the study of adsorption in HSE06 (starting from r2SCAN's structures) predicts that a (0001)-oriented surface of GaAl5O9 in #147 has a ΔE_F* (HSE06) of 1.30 eV.